Calculated properties

[GGA-PBEsol] Ba₂Mg₄SbAsBi₂ (space group #8): formation energy per atom = -0.74 eV atom⁻¹
[GGA-PBEsol] Mg₂Cu₇Ca₃ (space group #166): formation energy per atom = -0.07 eV atom⁻¹
[GGA-PBEsol] GaInPt₄Y₂ (space group #164): formation energy per atom = -0.99 eV atom⁻¹
[r²SCAN] SnGeSeTe (space group #160): formation energy per atom = -0.21 eV atom⁻¹
[GGA-PBEsol] Ga₉Ca₂Sr (space group #166): formation energy per atom = -0.38 eV atom⁻¹
[HSE] Sn₆Cu₃Co (space group #14) (remark: doubtful: it includes the strain energy of another functional's geometry): formation energy per atom = 0.12 eV atom⁻¹
[PET-OMat-S (machine-learned potential)] Cd₄ZnSeSTe₃ (space group #8): formation energy per atom = -0.51 eV atom⁻¹
[GGA-PBEsol] CdCu₂SiTe₄ (space group #31): formation energy per atom = -0.11 eV atom⁻¹
[PET-OMat-S (machine-learned potential)] Pd₄Rh (space group #166): formation energy per atom = 0.03 eV atom⁻¹
[LAK] Al₃PdIrNiZr₃ (space group #174): formation energy per atom = -0.82 eV atom⁻¹
[HSE] Sn₂PdRuTa₂ (space group #122): formation energy per atom = -0.41 eV atom⁻¹
[PET-MAD-S 1.6 (machine-learned potential)] MoWP₂Sb₂ (space group #8): formation energy per atom = -0.15 eV atom⁻¹
[r2SCAN+SOC] Zn₃Hf₃N (space group #227) (remark: doubtful: it includes the strain energy of another functional's geometry): formation energy per atom = -0.79 eV atom⁻¹
[MACE-MPA-0 (machine-learned potential)] ordered MoSe₁.₅Te₀.₅ (space group #6) (remark: doubtful: it includes the strain energy of another functional's geometry): formation energy per atom = -0.51 eV atom⁻¹
[LAK] potassium bismuth disulfide (space group #164) (remark: doubtful: it includes the strain energy of another functional's geometry): formation energy per atom = -0.92 eV atom⁻¹
[r2SCAN+rVV10] Zn₂NiCuGe (space group #10): formation energy per atom = -0.12 eV atom⁻¹
[GGA-PBEsol] TiNiSi-type AlPdY: formation energy per atom = -0.90 eV atom⁻¹
[r²SCAN] NiCoY₆Te₂ (space group #6): formation energy per atom = -0.73 eV atom⁻¹
[r²SCAN] La₆NO₅ (space group #12): formation energy per atom = -2.84 eV atom⁻¹
[MACE-MPA-0 (machine-learned potential)] AlGa₂LaMg (space group #119): formation energy per atom = -0.50 eV atom⁻¹
[DFT-LDA] YSc4N5 (space group I4/m) (remark: doubtful: it includes the strain energy of another functional's geometry): formation energy per atom = -2.30 eV atom⁻¹
[r2SCAN+rVV10] Ti2IrSi2 (space group P4/mbm) (remark: doubtful: it includes the strain energy of another functional's geometry): formation energy per atom = -0.97 eV atom⁻¹
[GGA-PBEsol] Y2LuNi3In3 (space group Amm2): formation energy per atom = -0.54 eV atom⁻¹
[DFT-LDA] ScGaAlInN4 (space group Pm) (remark: doubtful: it includes the strain energy of another functional's geometry): formation energy per atom = -1.05 eV atom⁻¹
[SG4] Rh₃YP (space group #107) (remark: doubtful: it includes the strain energy of another functional's geometry): formation energy per atom = -0.92 eV atom⁻¹
[MACE-MPA-0 (machine-learned potential)] Ca4Cu2SO5 (space group C2/m): formation energy per atom = -2.10 eV atom⁻¹
[HSE] Zn₅MnZr₅Hf (space group #44) (remark: doubtful: it includes the strain energy of another functional's geometry): formation energy per atom = -0.14 eV atom⁻¹
[HSE] HfTe (space group #187) (remark: doubtful: it includes the strain energy of another functional's geometry): formation energy per atom = -0.83 eV atom⁻¹
[r2SCAN+SOC] AuPt₂Hf (space group #123): formation energy per atom = -0.86 eV atom⁻¹
[r²SCAN] Sn₂NbS₄Se₂ (space group #12) (remark: doubtful: it includes the strain energy of another functional's geometry): formation energy per atom = -0.63 eV atom⁻¹
[MACE-MPA-0 (machine-learned potential)] InPt₂Np₂ (space group #127): formation energy per atom = -0.48 eV atom⁻¹
[MACE-MPA-0 (machine-learned potential)] NaTePO5 (space group P-1): formation energy per atom = -1.98 eV atom⁻¹